Within RPBE, the (11-20) surface of α-GeTe (R3m) (4.2 Å film) is found to have a valence band maximum below the vacuum level of 4.7 eV.
Within DFT-PBE, a (11-20)-oriented ilmenite-type LiAsO3 surface (9.6 Å slab) is found to have a valence band maximum below the vacuum level of 7.4 eV.